r2SCAN+rVV10 gives CaSn2Te3 (Immm) a one-dimensional rms displacement of Ca atoms at 298 K of 0.114 Å, a one-dimensional rms displacement of Sn atoms at 298 K of 0.137 Å and a one-dimensional rms displacement of Te atoms at 298 K of 0.107 Å.

PBEsol + SOC gives Ba2BiSb2 (Immm) an electron-phonon coupling parameter λ_ep of 0.83, a proportion of the total e-ph coupling strength λ carried by the three lowest-lying branches of 38 %, a T_c of 3.2 K, an anisotropic superconducting transition temperature of 3.5 K, a McMillan T_c of 3.4 K and a superconducting transition temperature from the Allen–Dynes formula of 3.5 K.